cubic perovskite silver tantalate | DFT (LDA) | direction-averaged hole mass mh (harmonic mean) 1.619 m₀
Li3PSeS3 [Amm2] | DFT (LDA) (remark: doubtful) | direction-averaged hole mass mh (harmonic mean) 1.166 m₀
ordered BaZr0.5Ti0.5O3 [P4/mmm, tetragonal] | DFT-PBE (remark: doubtful) | direction-averaged hole mass mh (harmonic mean) 1.277 m₀
ordered Mg0.5Cd0.5Te [P3m1, trigonal] | GLLB-SC | direction-averaged hole mass mh (harmonic mean) 0.380 m₀
bismuth titanate [C2/m, monoclinic], external pressure of 12 GPa | optB88-vdW | direction-averaged hole mass mh (harmonic mean) 1.587 m₀
Li16Nb2N8O [R-3] | DFT-PBE (remark: doubtful) | direction-averaged hole mass mh (harmonic mean) 2.961 m₀
In2Ga2SSe3 [P3m1], -1.2% biaxial strain in the (0001) plane | PBE+D3(BJ) | direction-averaged hole mass mh (harmonic mean) 0.382 m₀ | strain energy per atom 2.458 meV atom⁻¹ | avg. in-plane stress (+ = tension) -1.177 GPa
Pb3ZrTi2O9 [P4mm, tetragonal], (001)-plane biaxial strain: +2%, cell clamped out of plane | DFT-PBEsol | direction-averaged hole mass mh (harmonic mean) 0.553 m₀ | strain energy per atom 9.563 meV atom⁻¹ | avg. in-plane stress (+ = tension) 5.977 GPa
Y3GeN3O2 [Fmm2] | revTPSS | direction-averaged hole mass mh (harmonic mean) 0.943 m₀
CsInCl4 [P42/nmc, tetragonal] | DFT-PBE | direction-averaged hole mass mh (harmonic mean) 5.097 m₀
stishovite (silica) | DFT (LDA) | direction-averaged hole mass mh (harmonic mean) 1.264 m₀
VSeTe, sheet, +3% uniaxial strain along the shortest lattice vector | DFT-PBEsol (remark: doubtful: the gap is so narrow that the bands may be inverted) | direction-averaged hole mass mh (harmonic mean) 3.638 m₀
molybdenum sulfide selenide [C2/m, monoclinic], (100)-plane biaxial strain: +2%, cell clamped out of plane | r²SCAN+D3(BJ) | direction-averaged hole mass mh (harmonic mean) 0.761 m₀ | strain energy per atom 11.49 meV atom⁻¹ | avg. in-plane stress (+ = tension) 4.805 GPa
GeSiAs2O [Cc, monoclinic] | DFT (LDA) | direction-averaged hole mass mh (harmonic mean) 0.503 m₀
NaLi6BiO6 [R-3m, rhombohedral] | revPBE+D3(BJ) | direction-averaged hole mass mh (harmonic mean) 1.749 m₀
gadolinium scandate [P3m1, trigonal], lattice parameters set to GdLuO3 values | DFT-PBEsol (remark: doubtful) | direction-averaged hole mass mh (harmonic mean) 0.989 m₀
ordered In0.5GaAl0.5O3 [R3, rhombohedral] | revPBE+D3(BJ) (remark: doubtful) | direction-averaged hole mass mh (harmonic mean) 1.568 m₀
SnSSe [Cm], -1.6% biaxial strain in the (001) plane | PBE+D3(BJ) (remark: doubtful) | direction-averaged hole mass mh (harmonic mean) 0.631 m₀
rock-salt rubidium hydride | DFT-PBEsol | direction-averaged hole mass mh (harmonic mean) 0.807 m₀
GaAlN2 [P3m1] | DFT-PBE | direction-averaged hole mass mh (harmonic mean) 0.673 m₀
Pb3STe2 [I4/mmm, tetragonal], under biaxial strain of -0.8% in the (001) plane | DFT-r2SCAN | direction-averaged hole mass mh (harmonic mean) 0.143 m₀ | strain energy per atom 1.669 meV atom⁻¹ | avg. in-plane stress (+ = tension) -1.026 GPa
ordered WS0.75SeTe0.25 [Cm, monoclinic], uniaxial ε_[010] = +1.6%, ε⊥ = 0 | rev-vdW-DF2 | direction-averaged hole mass mh (harmonic mean) 0.886 m₀ | strain energy per atom 2.964 meV atom⁻¹ | applied uniaxial stress (σ > 0 for tension) 2.989 GPa
ordered In0.5Al0.5P0.5As0.5 [R3m, rhombohedral], (0001)-plane biaxial strain: -1.5%, cell clamped out of plane | DFT-PBEsol | direction-averaged hole mass mh (harmonic mean) 0.166 m₀ | strain energy per atom 5.825 meV atom⁻¹ | avg. in-plane stress (+ = tension) -2.645 GPa
wurtzite boron nitride, (0001)-plane biaxial strain: +1.5%, cell clamped out of plane | non-SCC DFTB (tight binding) | direction-averaged hole mass mh (harmonic mean) 0.804 m₀ | strain energy per atom 6.336 meV atom⁻¹ | avg. in-plane stress (+ = tension) 10.18 GPa